First-principles data

Crystal, Symmetry, Method, Result
II-Ni4Nb2O9, -, r2SCAN+U, ρ_calc 5.90 g cm⁻³; energy relative to the most stable decomposition products 12 meV/atom
Ca3Sc4O9, No. 38, HSE06, theoretical band gap 4.48 eV